O vacancy near the interface between monoclinic ZrO2(001) and amorphous SiO2, ZrO2 on top, 5.9 Å from interface 1 on the m-ZrO2 side, 3-fold Zr-coordinated site by hybrid DFT (HSE06) (remark: one site in one model; this method missed its lab check) → isotropic Zr-91 hyperfine coupling of the atom with the most spin (charge state +1) -91.0 MHz
an O vacancy near the interface of amorphous ZrO2 on amorphous Al2O3, 0.5 Å into the amorphous Al2O3 from interface 2, at a site bonded to 2 Al + 1 Zr by hybrid DFT (HSE06) (remark: one site in one model; this method missed its lab check) → isotropic Zr-91 hyperfine coupling of the atom with the most spin (charge state +1) -215.0 MHz
V_O near the interface of orthorhombic Hf0.5Zr0.5O2 with its (100) face on amorphous SiO2, site bonded to 2 Hf and 1 Zr, 5.7 Å on the orthorhombic Hf0.5Zr0.5O2 side of interface 2 by hybrid DFT (HSE06) (remark: one site in one model; this method missed its lab check) → isotropic Zr-91 hyperfine coupling of the atom with the most spin (charge state -1) 26.8 MHz